First-principles data

At the CHGNet 0.3.0 (machine-learned potential) level, Ti3VSi8 (space group C222) shows an atomic volume of 13.8 Å³/atom.